compound, system, method, remark, dissociation energy at 0 K [eV]
gas-phase reaction IF4⁻ → IF3 + F⁻, -, ωB97M-V//ωB97X-D3(BJ), not checked against measurements, 3.25
gas-phase dissociation AlMe3(OMe2)⁺ → AlMe3⁺ + Me2O, -, ωB97M-V//ωB97X-D3(BJ), not checked against measurements, 1.89
dissociation of SiH(NSi2H6)⁺ into SiH⁺ and NSi2H6 in the gas phase, -, ωB97M-V//ωB97X-D3(BJ), not checked against measurements, 4.24
gas-phase dissociation AsH(tBu)⁺ (rearranged) → As(tBu)⁺ (rearranged) + H, -, ωB97M-V//ωB97X-D3(BJ), not checked against measurements, 3.03
fragmentation of gas-phase Sb(NH2)3⁺ to NH2⁺ and neutral Sb(NH2)2, -, ωB97M-V//ωB97X-D3(BJ), not checked against measurements, 5.84
"PbCl + O⁺ dissociation channel of the isolated, rearranged PbOCl⁺ ion", -, ωB97M-V//ωB97X-D3(BJ), not checked against measurements, 8.08
the gas-phase dissociation (CF3CO)2O⁺ → CF3C(O)OC(O)CF2⁺ (rearranged) + F, parent molecule: trifluoroacetic anhydride, ωB97M-V//ωB97X-D3(BJ), not checked against measurements, 1.75
"CO neutral loss (FeBr(CO)⁻ → FeBr⁻, gas phase)", -, ωB97M-V//ωB97X-D3(BJ), not checked against measurements; spin-contaminated, 1.22
the gas-phase dissociation SiH2(C2H4)⁻ (rearranged) → SiH2⁻ + C2H4, -, ωB97M-V//ωB97X-D3(BJ), not checked against measurements; the ion is at best metastable, 0.37
gas-phase dissociation SiMeBr2⁺ → SiBr2 + CH3⁺, -, ωB97M-V//ωB97X-D3(BJ), not checked against measurements, 4.63
gas-phase dissociation Ta(NEt2)⁺ (rearranged) → Ta⁺ + NEt2, -, ωB97M-V//ωB97X-D3(BJ), not checked against measurements; a ground state's spin is unsure; an atom's spin-orbit lowering may be too small, 4.62
reaction RhO(OH)⁺(g) → Rh(OH)⁺(g) + O(g), -, ωB97M-V//ωB97X-D3(BJ), "not checked against measurements; unsure, as CCSD(T) disagrees; a ground state's spin is unsure", 2.87